First-principles data

[r2SCAN] Cu-for-Co substitution at the coincidence-site-lattice interface of CoSi2(111) and 3C-SiC(111), both Si-terminated, site of lowest segregation energy, one solute atom per 1.10 nm², near-coincidence match of 9:13 surface cells, in-plane rotation 13.9°, misfit accommodated by straining SiC 1.5% and 1.5% (remark: an idealized interface, with no sites tried inside the SiC): minimum Cu-Si distance from the solute = 2.30 Å, Bader charge of the Cu solute = -0.70 e, Voronoi polyhedral volume of the Cu solute atom = 12.6 Å^3